ωB97M-V//ωB97X-D3(BJ) predicts that gaseous Mo(NtBu)(NMe2) (name: (tert-butylimido)(dimethylamido)molybdenum) (remark: a ground state's spin is unsure) has an energy change on structural relaxation of the cation after vertical ionization of -0.70 eV.
HSE06 on r²SCAN+rVV10 geometries predicts that rock salt Al0.67Sc0.33N with compensating vacancies on 4.17% of the cation sites and compensating vacancies on 4.17% of the N sites (0 GPa, Al30Sc16N46 quasirandom supercell, single configuration) (remark: the same calculation in r2SCAN+rVV10 missed its lab check) has an energy above the wurtzite phase of 53.3 meV per formula unit.
r2SCAN meta-GGA predicts that interstitial Au in a-Si:H with 10 at.% H (charge: 0, configurational average over supercells) (remark: a learned potential made the glass; a saddle is unconfirmed; charge or spin leaves the guest in some cells) has a total magnetisation at the diffusion saddle point of 1 Bohr magnetons, a d_min(Au–X), X = any atom, migration saddle point of 2.45 angstrom and a deformation energy of the glass at the diffusion transition state of 0.33 eV.
HSE06-D3(BJ)//r²SCAN+rVV10 gives the reaction Al* + F* + HCOOH(g) → Al(HCOO)* + HF(g) at a top Al atom (originally bonded to 3 F and 3 O) on fluorinated α-Al2O3(0001), with 10.2 F per nm² (in a rebuilt form of the surface, 1.37 nm² cell) (remark: not checked against measurements; the starting site has a lower form; the surface has many rebuilt forms, and lower ones may exist) a ligand uptake energy (negative = exothermic) of -0.88 eV.
PBEsol on r²SCAN+rVV10 geometries gives a shorted capacitor of wurtzite Al0.67Sc0.33N (0001) between Nb(110) electrodes (8 cation planes thick, ordered alloy with zigzag chains of the rarer cation, bcc Nb strained to fit the film, abrupt single-domain model) (remark: the same calculation in HSE06 missed its lab check; the electrode is strained by up to 5.1%) a Φ_n (P pointing away from the interface) of 0.58 eV, a Φ_n (P pointing toward the interface) of 0.66 eV, a hole Schottky barrier height with polarization pointing away from the interface of 2.24 eV and a hole Schottky barrier height with polarization pointing toward the interface of 2.15 eV.
DFT (PBEsol) gives TiO2 (anatase) (film with +1% equibiaxial strain in the (001) plane, I41/amd symmetry, undistorted anatase axes ordered a ≤ b) (remark: the same calculation in PBEsol on the r2SCAN+rVV10 structure missed its lab check) an optical dielectric constant along the a axis of 6.88, an ε_∞ along b of 6.88 and a high-frequency dielectric constant along c of 6.35.
PW6B95-D3(BJ)//ωB97X-D3(BJ) gives an intermediate of the gas-phase oxidative addition RhCl(CO) + Si2H6 → Rh(SiH3)2Cl(CO) (triplet, with both the old and the new bonds) (remark: not checked against measurements) a ΔH(298 K) relative to separated reactants of -83.3 kJ mol⁻¹.
ωB97M-V/SMD//B3LYP-D4 gives the second intermediate in the aqueous cleavage of the Ti-N bond of Ti(OH)3-NHTi(OH)3 (a cluster model of the oxidised surface of a nitride of Ti) by HF2⁻ (3 further explicit waters, etchant at 1 mol/L, a path on which the metal first binds the new group; at this point: with the bond whole and a new group other than water on the metal) a Wiberg index of the scissile Ti–N bond to the leaving group of 0.44, a charge of the central Ti in Knizia's intrinsic atomic orbital scheme of 1.45 e and a q_IAO(leaving N) of -0.96 e.
ωB97M-V//ωB97X-D3(BJ) gives gaseous Ir(NMe2)3⁺ (cation of: tris(dimethylamido)iridium) a spin multiplicity of the ground state of 2.
HSE06 ΔSCF on r²SCAN geometries gives a random atom in amorphous indium gallium oxide with an atomic In:Ga ratio of 1:2 (undefected) (remark: not checked against measurements; a learned potential made the glass) an O 1s core-level binding energy shift relative to the O average in the defect-free film, averaged over the 5 sites bonded to 2 In and 1 Ga of -0.16 eV, an O 1s core-level binding energy shift relative to the O average in the defect-free film, averaged over the 4 sites bonded to 2 In and 2 Ga of -0.12 eV and an O 1s core-level binding energy shift relative to the O average in the defect-free film, averaged over the 3 sites bonded to 1 In and 2 Ga of -0.09 eV.
LAK with a full core hole on r²SCAN geometries gives an O atom (neighbours Zn at 1.89 Å (which has 4 O), In at 2.06 Å (6 O), In at 2.11 Å (5 O)) in amorphous multicomponent oxide with In, Ga and Zn cations in a mole ratio of 3:1:2 (pristine, quenched model 1, 1 eV broadening, energies calibrated against the measured ZnO peak) (remark: such values missed their lab check; a learned potential made the glass) a photon energy at which the O K-edge absorption cross section first reaches 0.25 Mb of 531.29 eV, a spectral centroid E_c of the oxygen K-edge absorption in the range 528 to 548 eV of 538.52 eV, an E_peak (O K-edge XAS, peak 1 of 2) of 533.9 eV and an O K-edge XAS peak position (peak 2 of 2) of 537.3 eV.
DFT-LDA gives monoclinic (P21/c) ZrO2 with Ti on 6.25% of the cation sites (clamped to the polar phase's (001) plane at 0% biaxial strain, in its own lowest orientation, one quasi-random Zr30Ti2O64 cell) (remark: not checked against measurements) a mean static k value at fixed strain of 20.6, an ε_⊥ at constant strain (long axis ∥ film normal, twofold axis in the film plane) of 16.7, a direction-averaged optical permittivity of 5.45, a smallest principal static relative permittivity, strain-clamped of 16.4, an intermediate principal value of the clamped static dielectric tensor of 22.1 and a greatest principal value of the static relative permittivity tensor at zero strain change of 23.4.
RPBE predicts that substitutional O (O_Al) in the off-centre configuration in AlNi (Pm-3m) (remark: not checked against measurements) has a formation energy relative to the most stable O site in the extreme Ni-rich limit, where a native defect has zero formation energy of 1.15 eV, a formation energy relative to the most stable O site in the extreme Al-rich limit, where a native defect has zero formation energy of 2.96 eV and a defect formation energy relative to the lowest-energy O site, with chemical potentials halfway between their extremes of 2.06 eV.
RPBE predicts that Cl at the Σ13 (510)[001] STGB in bcc Mo (0.76 nm² per solute atom) (remark: only its sign in r2SCAN was checked against measurements) has a Rice-Wang strengthening energy per solute atom (positive = strengthening, negative = embrittling), solute in its most stable site on either fracture surface of -4.03 eV.
CCSD(T)//ωB97X-D3(BJ) predicts that the OH⁻ + SiCl fragmentation channel in DEA to gaseous SiCl(OH) (remark: not checked against measurements) has an E_th (thermochemical, 0 K) of 3.53 eV.
PBEsol ΔSCF on r²SCAN+rVV10 geometries predicts that an S atom (in C2H5S; bonded to C, and to Hf of the surface; accepting an H bond from O) of reacted EtSH (split into C2H5S (on Hf) and H (on O)) on clean (-111)-oriented monoclinic HfO2 surface (adsorption density 0.76 nm⁻²) (remark: not checked against measurements; other products may be lower) has a ΔBE(S 2p3/2) vs. S bonded to H and C in EtSH(g) of -2.59 eV.
DFT-LDA gives monoclinic (P21/c) ZrO2 with Mn on 9.38% of the cation sites and compensating vacancies on 4.69% of the O sites (stress-free, one quasi-random Zr29Mn3O61 cell) (remark: not checked against measurements) a smallest pseudocubic lattice constant of 5.106 angstrom, an intermediate pseudocubic lattice parameter of 5.138 angstrom and a longest pseudocubic lattice constant of 5.257 angstrom.
HSE06 ΔSCF on r²SCAN+rVV10 geometries gives an S atom (bonded to H and C, and to Si of the surface) of intact adsorbed EtSH on dried amorphous SiO2, with strained, exposed Si and 1.4 free OH per nm² (coverage 0.69 per nm²) (remark: not checked against measurements; one small patch, and a learned potential made the glass; the surface is metastable, as it has a lower form; at best metastable, as a reacted form is lower) a ΔBE(S 2p3/2) vs. S bonded to H and C in EtSH(g) of 1.78 eV.
optB88-vdW//r²SCAN+rVV10 predicts that the reaction MoOCl4 → MoOCl3* + Cl* at a full inhibitor layer of butylphosphonic acid (bound by BuPO3H2 → PC4H10O3* + ½ H2; 5.6 per nm²) on clean TiN (100) facet (supercell area of 1.78 nm²) (remark: not checked against measurements; a surface atom is drawn up, over an unknown barrier; from a constrained structure, not a true saddle; its electronic state is in doubt) has a saddle-point energy relative to the isolated reactants of 4.80 eV and a change in transition-state energy due to the inhibitor (inhibited − uninhibited, most favorable site on each) of 9.56 eV.
ωB97M-V//ωB97X-D3(BJ) predicts that gaseous MoCl5(SMe) (name: pentachloro(methanethiolato)molybdenum) (remark: spin-contaminated) has a cation relaxation energy (E_rearranged − E_neutral geometry) of -1.47 eV and an anion energy change on optimisation from the neutral molecule's geometry of -0.93 eV.
ωB97M-V/SMD//B3LYP-D4 with 12 explicit outer waters predicts that TiO(C2H4NO2)(OH)2(H2O)⁻ (aq) (octahedral, singlet, ligand bound by 1 amine N and 1 carboxyl O; ligand, in any protonation state: glycinate) has an intrinsic atomic orbital charge summed over the explicit outer waters of -0.30 e.
ωB97M-V//r²SCAN+rVV10 predicts that the reaction In* + CH3COOH(g) → In(CH3COO)* + H* (on O) at a top In atom (originally bonded to 5 O) on clean In2O3(111), bixbyite (D5_3) structure (cell area 1.78 nm²) (remark: not checked against measurements; a state may be metastable) has a ligand uptake energy (negative = exothermic) of -2.30 eV.
HSE06 on r²SCAN geometries gives an In atom (bonded to 4 O; to 5 O without the defect; 2.43 Å from the defect) at an O vacancy (charge +2; the missing O was bonded to 2 In, 1 Ga and 1 Zn; nearest metals Ga at 2.1 Å, In at 2.4 Å, In at 2.5 Å, Zn at 2.7 Å and In at 3.0 Å) in amorphous multicomponent oxide with In, Ga and Zn cations in a mole ratio of 4:2:3 (remark: such values missed their lab check, which had only other elements; a learned potential made the glass) a ¹¹⁵In NMR quadrupolar coupling parameter C_Q of -184 MHz.
r²SCAN-D4//PBE0-D3(BJ) predicts that the gas-phase reaction SbEt → Sb + Et has a bond strength as the dissociation enthalpy at T = 298 K of 178.1 kJ mol⁻¹.
rev-vdW-DF2 on r²SCAN+rVV10 geometries predicts that one N2 molecule in organosilicate glass (SiCOH) with one methyl group to three Si (modelled as Si30C10O55H30) (at one cell's lowest site, centred 3.42 Å from the nearest atom of the undisturbed glass, closest contact N to H 3.15 Å) (remark: not checked against measurements; the glass is a bond-switching model) has an incorporation energy relative to the isolated gas species (negative if bound) of -0.26 eV.
r²SCAN with semicore states gives an In atom (bonded to 6 O at 2.06 to 2.34 Å) in a-InGaZnO4 (low density, 5.24 g/cc) (sample 8, generated by quenching, no defect introduced) (remark: such values missed their lab check, which had only other elements; a learned potential made the glass) a ¹¹⁵In NMR quadrupolar coupling parameter C_Q of -229 MHz.
r²SCAN with semicore states predicts that a Zn atom (bonded to 4 O at 1.92 to 2.13 Å) (the higher in coupling of 2 such) in amorphous multicomponent oxide with In, Ga and Zn cations in a mole ratio of 2:1:3 (sample 2, generated by quenching, no defect introduced) (remark: such values missed their lab check; a learned potential made the glass) has a ⁶⁷Zn quadrupole coupling C_Q (eQV_zz/h) of 22.2 MHz.
LAK + defect scattering theory predicts that a substitutional Ti atom in Al (Fm-3m) has a Δρ_0/c in the dilute limit of 6.36 μΩ cm per at.%.
r²SCAN ΔSCF on r²SCAN+rVV10 geometries predicts that a W atom (bonded to 6 C, and to 3 Ru of the surface) of intact adsorbed W(CO)6 on Ru(0001)-(2×2) with 0.25 ML of O in hcp sites (adsorption density 0.99 nm⁻²) (remark: its lab check passed, but had no case like this; its calibration, in a metal, may not carry over; at best metastable, as a reacted form is lower; less sure for a transition metal in a compound) has a W 4f7/2 core-level binding energy relative to E_F (calibrated against one experimental peak) of 31.35 eV.
B2GP-PLYP-D3(BJ)//ωB97X-D3(BJ) predicts that gaseous SiHMe2 (name: hydridodimethylsilicon) (remark: not checked against measurements) has an ionization energy without geometry relaxation of 7.64 eV, an adiabatic ionization energy (AIE) of 6.66 eV, a VEA of 0.25 eV and an anion vertical electron detachment energy (VEDE) of 1.36 eV.
transition-state theory on HSE06-D3(BJ)//r²SCAN+rVV10 gives the reaction N-H* + HfCp(NMe2)3 → N-Hf(C5H5)(NMe2)2* + HNMe2 (HfCp(NMe2)3 = (cyclopentadienyl)tris(dimethylamido)hafnium) at a full inhibitor layer of benzenethiol (bound by PhSH + NH2* → C6H5S* + NH3; 3.4 per nm²), less one molecule per cell, on a-Si3N4 surface bearing 4.3 NH2 groups and 4.3 NH groups per nm² (surface cell area 1.16 nm², p = 10 Pa) (remark: not checked against measurements; its edge-sharing tetrahedra may be unusually reactive; one patch of a glass that a learned potential made; the slab has a lower form; with estimated vibrations) a base-10 logarithm of the per-site net rate in s⁻¹ at 150 °C, assuming no competing reactions of -16.0, a base-10 logarithm of the per-site net rate in s⁻¹ at 250 °C, assuming no competing reactions of -14.0 and a base-10 logarithm of the per-site net rate in s⁻¹ at 350 °C, assuming no competing reactions of -12.6.
transition-state theory on r²SCAN+rVV10 predicts that the reaction SiH3(NiPr2) → SiH2(NiPr2)* + H* (SiH3(NiPr2) = (diisopropylamino)silane) at a full inhibitor layer of butanethiol (bound by BuSH → C4H9* + S* + ½ H2; 2.7 per nm²), less one molecule per cell, on bare tungsten(110) (surface cell area 1.48 nm², p = 10 Pa) (remark: not checked against measurements; assumes that the H is carried off; from a constrained structure, not a true saddle; with estimated vibrations) has a base-10 logarithm of the per-site net rate in s⁻¹ at 150 °C, assuming no competing reactions of 4.3, a base-10 logarithm of the per-site net rate in s⁻¹ at 250 °C, assuming no competing reactions of 4.3 and a base-10 logarithm of the per-site net rate in s⁻¹ at 350 °C, assuming no competing reactions of 4.3.